Calculated properties

## tetragonal AlTi₄W₅ [P4/mmm, #123]
r2SCAN meta-GGA results
formation energy: 0.10 eV/atom

## monoclinic Ni₃Au₂CuSn₂ [Pm, #6]
OFR2 results
remark: doubtful: it includes the strain energy of another functional's geometry
formation energy: 0.00 eV/atom

## orthorhombic PbSn₂ZnTe₄ [Pmm2, #25]
r2SCAN meta-GGA results
formation energy: -0.28 eV/atom

## NaSrHfNbO6 [F-43m]
MACE-MPA-0+D3(BJ) (machine-learned potential) results
formation energy: -3.11 eV/atom

## MgTiO3 [R-3c]
DFT (PBEsol) results
formation energy: -2.91 eV/atom
measured: MgTiO3 (R-3): formation enthalpy -3.2567 eV/atom (298 K)

## monoclinic Mn₄As₃ [C2/m, #12]
PET-OMat-S (machine-learned potential) results
remark: not the ground state
formation energy: -0.20 eV/atom

## tetragonal Mo₂RhAl [P4/mmm, #123]
DFT (PBEsol) results
formation energy: -0.16 eV/atom

## hexagonal Ba₆InBiSb [P-6, #174]
vdW-DF results
remark: doubtful: it includes the strain energy of another functional's geometry
formation energy: -0.80 eV/atom

## orthorhombic Ba₂CoAuN₂ [Pmmm, #47]
AM05 results
remark: doubtful: it includes the strain energy of another functional's geometry
formation energy: -0.41 eV/atom

## rhombohedral NbMo₂Ni [R-3m, #166]
HSE06 hybrid DFT results
remark: doubtful: it includes the strain energy of another functional's geometry
formation energy: 0.41 eV/atom

## monoclinic Sr₂SnTe₅ [Cm, #8]
HSE06 hybrid DFT results
remark: doubtful: it includes the strain energy of another functional's geometry
formation energy: -0.89 eV/atom

## UFe4C4 [I4/m]
SevenNet-l3i5 (machine-learned potential) results
formation energy: -0.12 eV/atom